| crystal | space group | method | result |
|---|---|---|---|
| SnTiBa<sub>2</sub>O<sub>6</sub> | Fm-3m, #225 | DFT-r2SCAN | static permittivity 29.8 |
| AsPO<sub>4</sub> | Cc, #9 | DFT-HSE06 | calculated band gap 5.64 eV |
| MgLiSb | Pnma, #62 | DD-RSH-CAM with spin-orbit coupling | calculated band gap 1.19 eV |
| RuRe<sub>2</sub>B | Cmcm, #63 | DFT-r2SCAN | volume 12.1 Å³/atom |